PBE predicts that Au2NiPd [P4/mmm] has a density of electronic states g(E) within roughly 0.2 eV on either side of the Fermi level of 1.157 states/eV per atom, a mean Fermi velocity ⟨vF⟩ of 2.865 10⁵ m/s, a spin polarization near the Fermi level of -58.59 %, a Hill shear modulus of 26.40 GPa, a Hill-averaged Young's modulus of 74.95 GPa and a C11 of 165.4 GPa. rVV10 gives a (100) slab of FeB-type HfSi (13.8-Å-thick slab) a density of electronic states g(E) within roughly 0.2 eV on either side of the Fermi level of 0.532 states/eV per atom. PBEsol predicts that the (100) surface of Ti2SiGe [C2/m] (6.5 Å film) has a density of electronic states g(E) within roughly 0.2 eV on either side of the Fermi level of 0.671 states/eV per atom. PBE predicts that the (0001) surface of C40 NbSi2 [P6422] (6.6 Å film) has a density of electronic states g(E) within roughly 0.2 eV on either side of the Fermi level of 0.896 states/eV per atom. PBEsol predicts that a (11-20) slab of CHfNZr [R3m] (9.7-Å-thick slab) has a density of electronic states g(E) within roughly 0.2 eV on either side of the Fermi level of 0.380 states/eV per atom. r2SCAN gives the (001) surface of CuS2 [Pa-3] (5.7 Å film) a density of electronic states g(E) within roughly 0.2 eV on either side of the Fermi level of 0.829 states/eV per atom. PBE predicts that a (010) slab of AsGaNi2 [Pmc2_1] (5.8-Å-thick slab) (remark: doubtful) has a density of electronic states g(E) within roughly 0.2 eV on either side of the Fermi level of 0.616 states/eV per atom. optB88-vdW predicts that a (0001) film of CoNi2 (about 12 Å thick ({111} on the underlying cubic axes)) has a density of electronic states g(E) within roughly 0.2 eV on either side of the Fermi level of 1.277 states/eV per atom, a spin polarization near the Fermi level of -75.23 % and a highest spin magnetic moment among all atomic sites of 1.666 μB. LDA gives BiClNb [P3m1] a density of electronic states g(E) within roughly 0.2 eV on either side of the Fermi level of 0.581 states/eV per atom and a mean Fermi velocity ⟨vF⟩ of 4.163 10⁵ m/s. PBEsol gives a (001) surface slab of Si (≈10-Å-thick layer) (remark: doubtful) a density of electronic states g(E) within roughly 0.2 eV on either side of the Fermi level of 0.388 states/eV per atom. LDA gives a (10-10) slab of HfN3Ti2 [P-3m1] (10.6-Å-thick slab) (remark: doubtful: the average over energy may be far from the value at the Fermi level itself, and can even change the other way) a density of electronic states g(E) within roughly 0.2 eV on either side of the Fermi level of 0.448 states/eV per atom. PBEsol predicts that B2 TiRu [Pm-3m] has a density of electronic states g(E) within roughly 0.2 eV on either side of the Fermi level of 0.265 states/eV per atom and a mean Fermi velocity ⟨vF⟩ of 6.609 10⁵ m/s.